First-principles data

| crystal | system | method | remark | reverse activation energy relative to the adsorbed products [eV] |
|---|---|---|---|---|
| amorphous SiO$_{2}$ with a free OH density of 1.4 nm⁻² | etch step (*O)3SiF + HF(g) + NH3(g) → (*O)2SiF2 + *OH + NH3(g) (HF breaking the Si-O back bond, with NH3 as the proton's relay), at the Si that starts bonded to F at 1.58, O at 1.63, O at 1.63 and O at 1.65 Å, whose 1.65 Å bond breaks, 1.45 nm² cell | RPBE//r2SCAN+rVV10 | r2SCAN+rVV10 missed its lab check on barriers; a barrierless path may exist; a higher saddle may lie on the way; one patch of a glass that a learned potential made; one site of one small amorphous model; the saddle covers only a later part of the step; the saddle covers only part of the step; the surface is metastable, as it has a lower form | 1.40 |